Simulation summary

## Ga-Zn-O in the amorphous phase (Ga:Zn at. ratio 1:2), Ga atom (bonded to 4 O at 1.80 to 1.88 Å) (the lower in coupling of 2 such), defect-free, quenched sample 3
HSE06 on r²SCAN geometries results
remark: such values missed their lab check; a learned potential made the glass
⁷¹Ga quadrupolar coupling constant C_Q: -13.1 MHz

## GaMe3 adsorbed on β-Si3N4(0001) with 6.0 Cl and 6.0 NH per nm², coverage 0.67 per nm², intact
r²SCAN+rVV10 results
remark: at best metastable, as a reacted form is lower in r2SCAN+rVV10
Q_Bader(adsorbate), net: 0.00 e
vacuum-level change caused by the adsorbate: 0.02 eV

## clean GaN(10-10), band of the antisymmetric deformation of CH3 bonded to N (the higher in wavenumber of 2 such; 2 modes per cell) at the reacting site after the step SiMe3(NMe2) → SiMe3* + NMe2*, 1.0 nm² cell
DFT (PBEsol) results
remark: not checked against measurements; the product may have lower forms
out-of-plane IR intensity per cell: 1.3 km/mol

## amorphous In2O3, O atom (bonded to 4 In at 2.14 to 2.48 Å), defect-free, quenched sample 7
HSE06 on r²SCAN geometries results
remark: such values missed their lab check; a learned potential made the glass
¹⁷O C_Q: 5.68 MHz

## WOCl4 + In(CH3)3 → WO(CH3)Cl3 + In(CH3)2Cl ligand-exchange transition state in the gas phase, singlet path, step 1 of 2
ωB97X-D3(BJ) results
r_W–Cl (bond cleaved in the reaction): 2.44 Å
Mayer bond order of the W–Cl bond broken in the reaction: 0.70
r_In–C (bond cleaved in the reaction): 2.29 Å
Mayer bond order of the In–C bond broken in the reaction: 0.58
W–C distance (bond formed in the reaction): 2.57 Å
Mayer bond order for the tungsten–carbon bond established in the course of the reaction: 0.45

## solution-phase equilibrium [Zr(C2H5NO2)(OH)2(H2O)4]²⁺ ⇌ [Zr(C2H4NO2)(OH)2(H2O)3]⁺ + H⁺ + H2O (solvent: water), ligand, in any protonation state: glycinate
ωB97M-V/SMD//B3LYP-D4 with 12 explicit outer waters results
remark: this method missed its lab check; the method's mean absolute error on like measurements is 1.6 log units
acid dissociation constant (pKa) at 25 °C: -0.3
ΔrG° at 25 °C: -1.7 kJ mol⁻¹

## conversion of adsorbed CH2CHCHCH2 and adsorbed oxygen into adsorbed CH2CHCHCH and adsorbed OH on Ir(100)
r²SCAN+rVV10//rev-vdW-DF2 results
remark: the same calculation in rev-vdW-DF2 missed its lab check
activation barrier with respect to the separately adsorbed reactants: 0.91 eV

## α-cristobalite SiO2(101) with a single-silanol density of 4.9 nm⁻², band of the Si-O stretch of OH bonded to Si (mixed with the motion of the slab's own bonds; one mode per cell) at the reacting site after the step O-HfBr3* + H2S → O-HfBr2(SH)* + HBr (earlier: HfBr4 binds at O-H and loses Br as HBr), 1.6 nm² cell
DFT (PBEsol) results
remark: not checked against measurements; the product may have lower forms
out-of-plane IR intensity per cell: 40 km/mol

## beta-Ga2O3 (C2/m), C on O's site next to Sn on Ga's site, in its lowest form at each charge
DD-r²SCAN results
remark: not checked against measurements
lowest principal value of the force dipole tensor at defect charge q = +1, Fermi level at the top of the valence band (positive when it dilates the crystal): 0.8 eV
middle eigenvalue of the elastic dipole tensor, charge state +1, EF at the valence band maximum (positive for lattice expansion): 17.2 eV
maximum eigenvalue of the elastic dipole tensor Pij for q = +1 and EF = E_VBM (positive = expansive): 19.2 eV

## Ge, Au_Ge, at the measured lattice, charge +1, atom: Ge with 1 Au at 2.41 Å and 3 Ge at 2.44 Å, 2.4 Å from the defect
r²SCAN ΔSCF results
remark: such values missed their lab check; the ground state's spin is unsure; one k-point can split like atoms by about 0.3 eV
initial-state term of ΔEB(Ge 2p) (defective minus perfect crystal): -0.41 eV

## ZnO (P63mc) with Ce on 2.08% of the Zn sites (8.8×10²⁰ cm⁻³), periodic array of neutral dopants, at the undoped r2SCAN lattice, site symmetry m, no spin-orbit coupling
TASK on r²SCAN geometries results
remark: not checked against measurements; another form is close in energy, and other methods may prefer it; the relaxation didn't fully converge
atom-projected weight of Ce at the conduction band edge EC: 1.2 %
minority-minus-majority spin splitting of the conduction band minimum (CBM): 0.017 eV

## Pd2Si (P-62m), Sn solute, rich limits set by the pure elements or spontaneous vacancies, ignoring other compounds
DFT (r2SCAN) results
remark: not checked against measurements; a lower, disordered structure isn't counted; this route is in doubt
equilibrium interstitial diffusion activation energy Q in the Pd-rich limit, measured from its lowest-energy site: 5.14 eV
equilibrium interstitial diffusion activation energy Q in the Si-rich limit, measured from its lowest-energy site: 3.07 eV

## HF-induced splitting of Ge(SiH3)3-OH (SiGe model cluster) at its Ge–O bond with H3O⁺ as co-reactant under aqueous conditions, 3 further explicit waters, etchant at 1 mol/L, its parts already together, an alternative to the lowest path found, direct path with no adduct
ωB97M-V/SMD//B3LYP-D4 results
remark: this method missed its lab check; rough, as a constrained structure stands in for a saddle
Gibbs energy of activation at 25 °C taken as the largest increase from the reactants or any preceding minimum: 32.0 kJ mol⁻¹

## GaAs(110) with one OH adsorbed at each top-layer Ga site and one H at each top-layer As site, Cl atom (in Cl5Si2; bonded to Si; one of 5 alike) of the adsorbed product of the step O-H* + Si2Cl6 → O-Si(SiCl3)Cl2* + HCl (SiCl3 = trichlorosilyl), coverage 0.74 per nm²
HSE06 ΔSCF on r²SCAN+rVV10 geometries results
remark: its lab check passed, but had no case like this; the surface is metastable, as it has a lower form; the product may have lower forms
Cl 2p3/2 binding energy (referenced to the vacuum level of the adsorbate-free surface, calibrated to one measured line): 205.31 eV

## amorphous In-Zn oxide (In:Zn = 2:1), In atom (bonded to 6 O; 2.72 Å from the defect) at interstitial H (charge -1; as a hydroxyl; nearest metals Zn at 2.3 Å, Zn at 2.4 Å, Zn at 2.7 Å, In at 2.7 Å and In at 3.0 Å)
DFT (r2SCAN) results
remark: such values missed their lab check, which had only other elements; a learned potential made the glass; it may ionize in a larger cell; metals trap two of the electrons, and in HSE06 such forms are almost never as stable as charge +1
indium-115 quadrupolar coupling C_Q: 136 MHz
η (EFG): 0.63

## reaction Ru(Me-amd)2(CO)2* → Ru(Me-amd)2(CO)* + CO* on Ru(10-15) precovered with 5.9 Al per nm², 1.69 nm² cell, Me-amd: N,N'-dimethylacetamidinate
optB88-vdW//rev-vdW-DF2 results
remark: the same calculation in rev-vdW-DF2 missed its lab check on clean surfaces' barriers; only an estimate, as no saddle converged; further bonds break past the saddle
activation barrier relative to the adsorbed reactant: 0.39 eV
transition-state energy relative to the gas-phase reactant: -3.86 eV

## alpha-Al2O3 (R-3c), N_O–Si_Al center, charge +1, spin 1/2, about C1 symmetry, nucleus: Al with 5 O at 1.86 to 1.97 Å and 1 N at 1.93 Å, 1.93 Å from the atom with the most spin
r²SCAN on HSE06 geometries results
remark: the isotropic part lacks core polarization
isotropic component of the aluminum-27 hyperfine interaction: -21.9 MHz
²⁷Al dipolar hyperfine coupling b (A∥ = a_iso + 2b): 1.10 MHz

## Be+Sn co-substituted rocksalt AlN (cation-site fractions: 25% Be, 25% Sn), stress-free, one quasi-random Al24Be12Sn12N48 cell
r²SCAN+rVV10 results
remark: this method missed its lab check
energy difference from the wurtzite phase, E − E_wurtzite: 442.0 meV per formula unit

## SiH2I adsorbate on delta-Ni2Si(100) indexed with b < a < c, Ni termination, precovered with I at 5.7 nm⁻², 1.05 nm² cell
rev-vdW-DF2 results
remark: this method missed its lab check on clean surfaces; an adsorbed state may be short-lived
energy of formation from SiH4(g), HI(g) and H2(g): -1.54 eV

## V2AlC (P63/mmc), Cd on V's site
optB86b-vdW on r²SCAN geometries results
remark: not checked against measurements
Cd impurity formation energy, referenced to bulk Cd and bulk V: 3.87 eV

## S substituting for O near the interface of amorphous HfO2 on single-layer MoS2, 0.9 Å into the amorphous HfO2 from interface 2, at a site bonded to 3 Hf
r²SCAN+rVV10 results
remark: one site in one model; a metastable level in HSE06; a nearby site is lower; a lower state of another sort isn't counted; includes a wider rearrangement of the stack; the same calculation in HSE06 missed its lab check
defect level (+2/+1) above the valence band edge of monolayer MoS2: 1.53 eV

## N/Si(100), coverage 1.7 N nm⁻², adsorbed on the clean p(2×2) buckled-dimer reconstruction, reaction N(g) → N(surface), 1.18 nm² cell
r²SCAN+rVV10 results
remark: this method missed its lab check on metals; a rebuilt layer, which a real surface needn't reach
ΔEr averaged over coverage from 0 to this value: -6.06 eV

## adsorbed atomic Cl on Si-terminated CoSi2(111) precovered with N(CH3)2 at 3.6 × 10¹⁴ cm⁻², 1.12 nm² cell
rev-vdW-DF2 results
adsorbate net charge from Bader charge analysis: -0.74 e
work function change upon adsorption, ΔΦ: 0.29 eV
highest adsorbate normal-mode frequency (harmonic approximation): 231 1/cm

## non-crystalline In–Ga–Zn oxide with [In]:[Ga]:[Zn] = 1:4:1, O atom (neighbours Ga at 1.84 Å (which has 5 O), Ga at 1.89 Å (5 O), Ga at 2.01 Å (6 O)), defect-free, quenched sample 3, 1 eV broadening, energy scale calibrated to ZnO's measured peak
LAK with a full core hole on r²SCAN geometries results
remark: not checked against measurements; a learned potential made the glass
σ_peak (O K-edge absorption, 1st of 3 peaks): 0.99 Mb
O K-edge absorption cross section at the 2nd of 3 peaks: 0.88 Mb
photoabsorption cross-section σ at the 3rd of 3 O K-edge peaks: 0.87 Mb